Pb2MoO5 (C2/m) by DFT-PBE => Mo–neighbour distance averaged over the 4 closest atoms 1.783 Å